formula	symmetry	case	theory	electron effective mass m* [m₀]
LiInSe2	Pna21	-3% biaxial strain in the (010) plane	PBEsol+D3	0.21